Simulation summary

| Compound | Space group | Case | Functional | Remark | Calculated lowest direct bandgap [eV] |
|---|---|---|---|---|---|
| Ag2PdF4 | - | (010) film, about 9 Å thick (on the ordered crystal's own axes), with Cl for the outermost F | HSEsol | - | 3.002 |
| SiTe | Cmc21 | sheet, 2 layers | HISS+SOC | - | 1.377 |
| In2Ga2PSb3 | P3m1 | (11-20) surface, 8.7 Å film | HISS+SOC | - | 1.787 |
| Ba3Zn2P4 | C2/m | (010) surface, 8.6 Å film | HSE | - | 0.709 |
| CsRbHCl (11-20) surface | R3m, rhombohedral | film 9.1 angstroms in thickness | PBEsol+D3(BJ) | doubtful | 3.261 |
| MgAgP (magnesium silver phosphide) | F-43m, cubic | - | r²SCAN | - | 0.461 |
| BaCdOS | - | (11-20)-oriented film, film thickness ~8 Å, plane indexed on the ordered lattice | HSE | - | 3.231 |
| ordered Rb0.6Li0.4I | Immm, orthorhombic | - | HSE | - | 4.445 |
| rubidium hydrogen sulfide (RbHS) | P2_1/m, monoclinic | - | GW (G0W0 from r2SCAN) | - | 5.524 |
| KNa2P | Pmmn | (010) surface, 16.0 Å film | HSE12 | - | 1.112 |
| Cd3Se2Te (100) surface | Imm2, orthorhombic | film 13.2 angstroms in thickness | HISS | - | 2.296 |
| KBr3 | R-3m | (10-10) surface, 10.7 Å film | HSE | - | 2.970 |